First-principles data

| formula | symmetry | case | measured | functional | remark | result |
|---|---|---|---|---|---|---|
| tetragonal Ba-Al compound BaAl4 | I4/mmm | under +1.5% of biaxial strain in the (001) plane | - | SCAN | - | density of states within about 0.4 eV of the Fermi level 0.255 states/eV per atom |
| TiMoSe4 | Pmma | sheet, 2 layers | - | PBE+D2 | - | work function 5.54 eV |
| tetragonal ordered Hf0.5Ti0.5N | P4/nmm | - | - | DFT (PBEsol) | doubtful: it includes the strain energy of another functional's geometry | formation energy -2.14 eV/atom |
| orthorhombic ordered Zr0.5Ti0.5Si2 | Amm2 | neutral titanium vacancy, 30-atom cell | - | DFT (PBEsol) | - | density of states within about 0.4 eV of the Fermi level 0.257 states/eV per atom |
| tetragonal barium tin fluoride (BaSnF4) | P4/nmm | isolated sheet, 2 layers | - | PBE+D3(BJ) | - | ionization energy 5.56 eV |
| In6AlAs7 | P1 | neutral As vacancy (site 2 of 7), 28-atom cell, from the pure elements | - | AM05 | doubtful: it includes the strain energy of another functional's geometry | formation energy 2.36 eV |
| rhombohedral Ga2CS | R3m | (11-20) face, 5.3 Å film | - | HSE06@PBE | - | ionization energy 5.44 eV |
| HfZrGe2O8 | I-4 | neutral Ge vacancy (site 1 of 2), 24-atom cell | - | DFT (PBE) | - | net spin moment of the cell 4 μB; largest spin moment on one atom 0.795 μB |
| monoclinic Pb3SSe2 | C2/m | lithium on the lead site (site 2 of 2), 1 in 15 | - | DFT (r2SCAN) | - | lattice constant a 7.445 Å; lattice constant b 12.84 Å; lattice constant c 4.272 Å; mean distance from the doped site to its 6 nearest neighbours 2.985 Å; change in volume per atom -2.597 % |
| monoclinic Be3Zn3S4Se2 | Cm | (010) face, 5.6 Å film | - | HSE06@PBE | - | ionization energy 6.91 eV |
| rhombohedral Be3ZnS2Te2 | R3m | (11-20) face, 7.7 Å film | - | DFT (PBE) | - | theoretical smallest direct gap 2.516 eV |
| AgInAsI | R3m | (11-20) surface, 4.3 Å film | - | DFT (LDA) | - | ionization energy 5.49 eV |
| Pt2GeSi | Pmc21 | Ga substituting for Si, 1 in 8 | - | DFT (PBE) | - | substitution energy -0.38 eV |
| monoclinic zirconium selenide (ZrSe3) | P21/m | neutral native selenium interstitial, 32-atom cell | - | DFT (r2SCAN) | - | density of states within about 0.4 eV of the Fermi level 0.126 states/eV per atom |
| zinc-blende NbN | - | (110) face, 6.7 Å film | NbN (phase not stated): work function 3.92 eV | DFT (PBE) | - | work function 4.16 eV |
| TaVN | P4/nmm | neutral V-on-Ta antisite, 24-atom cell, from the pure elements | - | DFT (r2SCAN) | - | formation energy 0.32 eV |
| orthorhombic ordered Si0.25Ge0.75O2 | Immm | - | - | DFT (PBE) | doubtful: it includes the strain energy of another functional's geometry | energy of mixing from SiO2 and GeO2 in the P42/mnm structure 18.72 meV/atom |
| zinc-blende GaN | - | (110) face, 9.5 Å film | GaN (P63mc): ionisation energy 7.5 eV (p-type; sum of electron affinity and band gap) | DFT (PBEsol) | - | ionization energy 5.83 eV |
| zinc-blende AlAs | - | (110) face, 8.1 Å film | AlAs (F-43m): ionisation energy 6 eV | HSE06@PBE | - | ionization energy 5.79 eV |
| trigonal ordered Cs0.5Rb0.5Cl | P-3m1 | (10-10) face, 8.0 Å film | - | DFT (PBEsol) | - | ionization energy 6.27 eV |
| α-MgH2 | - | (100) face, 15.6 Å film | - | hybrid DFT (HSE06) | - | theoretical band gap 4.33 eV |
| NbMo | Cmmm | (100) surface, 6.5 Å film | - | DFT (PBEsol) | - | density of states within about 0.2 eV of the Fermi level 1.922 states/eV per atom |
| rhombohedral Na2Sb4O11 | R-3c | neutral oxygen vacancy (site 3 of 3), 34-atom cell, from the pure elements | - | DFT (r2SCAN) | - | formation energy 3.68 eV |
| trigonal Pt2STe2Se | P3m1 | iodine on the sulfur site, 1 in 4 | - | PBE+D3(BJ) | - | lattice constant a 3.903 Å; lattice constant c 9.911 Å; mean distance from the doped site to its 3 nearest neighbours 2.770 Å; change in volume per atom 4.605 % |